First-principles data

| crystal | system | method | result |
|---|---|---|---|
| abstraction reaction VCl4 + H → VCl3 + HCl in the gas phase | - | ωB97X-D3(BJ) | reacting V-Cl bond length in reactant 1 2.12 Å; MBO(V–Cl) for the reacting bond in the first reactant 1.20; Hirshfeld charge q_V in reactant 1 0.34 e |
| gaseous VCl | name: vanadium monochloride | ωB97X-D3(BJ) | V–Cl separation 2.237 Å |
| the gas-phase ligand exchange VOCl3 + Al(CH3)3 → VO(CH3)Cl2 + Al(CH3)2Cl | - | ωB97X-D3(BJ) | reacting V-Cl bond length in reactant 1 2.12 Å; MBO(V–Cl) for the reacting bond in the first reactant 1.12; Hirshfeld charge q_V in reactant 1 0.45 e; length of the aluminum–carbon bond that reacts in the second reactant 1.96 Å; BO_Mayer(Al–C) of the reacting bond in reactant 2 1.05; aluminum partial charge in reactant 2 (Hirshfeld scheme) 0.59 e |
| the transition state of the gas-phase silylation VOCl3 + SiH4 → VO(SiH3)Cl2 + HCl | singlet path | ωB97X-D3(BJ) | V-Cl distance (breaking bond) 2.45 Å; MBO of the breaking V–Cl bond 0.60; H-Si distance (breaking bond) 1.94 Å; MBO of the breaking H–Si bond 0.17; incipient V–Si bond distance 2.63 Å; Mayer bond order of the forming V-Si bond 0.73 |
| intermediate in the gas-phase exchange of ligands between VOCl3 and BH3 to give VH(O)Cl2 and BH2Cl | singlet, both breaking and forming bonds present | ωB97X-D3(BJ) | V-Cl internuclear distance for the bond broken in going from reactants to products 2.31 Å; vanadium-chlorine bond order from Mayer analysis for the bond that the reaction breaks 0.66; B-H internuclear distance for the bond broken in going from reactants to products 1.29 Å; boron-hydrogen bond order from Mayer analysis for the bond that the reaction breaks 0.52; vanadium–hydrogen distance for the bond that the reaction forms 1.77 Å; Mayer bond order of the V–H bond formed in the reaction 0.42 |
| gaseous VCl3(NEt2) | - | PBE0-D3(BJ) | coordination bond length V-Cl, central atom to ligand 2.160 Å; coordination bond length V-N, central atom to ligand 1.782 Å; intrinsic atomic orbital partial charge on the central vanadium 1.19 e; Bader partial charge on the V centre 1.87 e |
| gaseous VCl2 | - | PBE0-D3(BJ) | coordination bond length V-Cl, central atom to ligand 2.190 Å; intrinsic atomic orbital partial charge on the central vanadium 1.02 e; Bader partial charge on the V centre 1.33 e |
| product complex (PC) for the ligand exchange VOCl3(g) + Al(CH3)3(g) → VO(CH3)Cl2(g) + Al(CH3)2Cl(g) | 2S+1 = 1 | ωB97X-D3(BJ) | V-Cl internuclear distance for the bond broken in going from reactants to products 3.63 Å; vanadium-chlorine bond order from Mayer analysis for the bond that the reaction breaks 0.06; Al-C internuclear distance for the bond broken in going from reactants to products 3.82 Å; aluminum-carbon bond order from Mayer analysis for the bond that the reaction breaks 0.00; vanadium–carbon distance for the bond that the reaction forms 1.96 Å; Mayer bond order of the V–C bond formed in the reaction 1.17 |
| product complex (PC) for the ligand exchange VCl4(g) + Al(CH3)3(g) → V(CH3)Cl3(g) + Al(CH3)2Cl(g) | doublet state | ωB97X-D3(BJ) | V-Cl internuclear distance for the bond broken in going from reactants to products 2.45 Å; vanadium-chlorine bond order from Mayer analysis for the bond that the reaction breaks 0.58; Al-C internuclear distance for the bond broken in going from reactants to products 4.38 Å; aluminum-carbon bond order from Mayer analysis for the bond that the reaction breaks 0.00; vanadium–carbon distance for the bond that the reaction forms 2.01 Å; Mayer bond order of the V–C bond formed in the reaction 1.14 |
| reaction VOCl3(g) + SiH4(g) → VO(SiH3)Cl2(g) + HCl(g) | - | ωB97X-D3(BJ) | reacting V-Cl bond length in reactant 1 2.12 Å; MBO(V–Cl) for the reacting bond in the first reactant 1.12; Hirshfeld charge q_V in reactant 1 0.45 e; length of the hydrogen–silicon bond that reacts in the second reactant 1.48 Å; BO_Mayer(H–Si) of the reacting bond in reactant 2 0.96 |